Compound & Symmetry & System & expt. & Theory & Remark & Result \\
\hline
CdSc2Te4 & I-4 & -3% uniaxial strain along [001] & - & DFT (PBE) & - & conduction-band effective mass 0.54 m0 \\
InAl$_2$N$_3$ & P3m1, no. 156 & uniaxially strained by +1% along [11-20] & - & PET-OMat-S (machine-learned potential) & - & wavenumber of the lowest-lying optical phonon at the Brillouin zone centre (negative if imaginary) 112.9 cm^-1 \\
Mg$_3$ZnO$_4$ & R-3m, no. 166 & under 3 GPa pressure & - & SevenNet-l3i5 (machine-learned potential) & - & V/N 10 Å3/atom \\
Sr2HfTiO6 & P4/mmm & P4/mmm order with 67% unlike pairs & - & DFT (PBE) & - & energy relative to the Fm-3m ordering 8.904 meV atom⁻¹ \\
chalcopyrite ZnGeP2 & I-42d & +1.5% uniaxial strain along [001], other dimensions held & unstrained ZnGeP2 (chalcopyrite, I-42d): hole mass 0.5 m_e & WC & - & hole effective mass m$_h$* harmonically averaged over directions 0.179 m0; ΔE vs. the undeformed cell 1.744 meV atom⁻¹; tension-positive uniaxial stress 1.924 GPa \\
molybdenum trichloride (MoCl$_3$) & - & 2D slab, both in-plane lattice constants changed by +3.6% & - & HSE06@PBE & doubtful & VBM depth below vacuum 5.5 eV \\
ZrSn3S4Se4 & P3m1 & +2.4% biaxial strain in the (0001) plane & - & PBE+D3(BJ) & - & lattice constant a 3.813 Å; unit cell dimension c 23.32 Å; volumetric mass density 5.042 g cm⁻³; average nearest-neighbor distance 2.658 Å; distance from sulfur to the closest atom in its first coordination shell 2.620 Å; longest S–neighbour distance in the first coordination sphere 2.629 Å \\
Ge5Si7 & Cm & - & - & RPBE & doubtful: it includes the strain energy of another functional's geometry & ΔE$_f$ 0.0 eV atom⁻¹ \\
NiTiF$_6$ & Fm-3m, no. 225 & - & - & DFT (PBE) & - & bulk elastic modulus 89 GPa \\
TlGaBi2 & P3m1 & - & - & DFT (PBEsol) & - & D(E) averaged from about 0.2 eV below to about 0.2 eV above E$_F$ 0.212 states/eV per atom \\
TiNbCo$_4$Al$_2$ & Pmm2, no. 25 & uniaxially strained by +2% along [001] & - & PET-OMat-S (machine-learned potential) & - & V/N 13 Å3/atom \\
ZnAl$_2$CGe & P3m1, no. 156 & - & - & PET-OMAD-S (machine-learned potential) & - & ΔE$_f$ 0.3 eV atom⁻¹ \\
TaNbO$_5$ & P2$_1$/m, no. 11 & (001) in-plane biaxial strain of +0.8% & - & DFT (PBE) & - & lattice constant a 3.982 Å; unit-cell edge length b 3.886 Å; unit cell dimension c 12.98 Å; volumetric mass density 5.850 g cm⁻³; average nearest-neighbor distance 1.886 Å; distance from niobium to the closest atom in its first coordination shell 1.787 Å \\
PbSnSTe & R3m, no. 160 & (0001) in-plane biaxial strain of -0.5% & - & DFT (PBEsol) & - & V/N 28 Å3/atom \\
Rb2PtS2 & Immm & - & - & DFT (PBE) & - & static dielectric constant 10 \\
La$_4$CoO$_7$ & C2/m, no. 12 & - & - & r2SCAN meta-GGA & - & net spin moment 0.0 μB/atom \\